Crystal  Case  Method  Remark  ¹³⁹La Fermi contact hyperfine coupling [MHz]  Anisotropic ¹³⁹La hyperfine coupling constant b (A∥ = a + 2b) [MHz]
A-La2O3  pair made of La-site Ge and La-site Ge, charge +1, spin 1/2, about C1 symmetry, nucleus: La with 7 O at 2.31 to 3.03 Å, 4.89 Å from the atom with the most spin  PBEsol on HSE06 geometries  this charge is never the stable one; the isotropic part lacks core polarization  18.5  2.81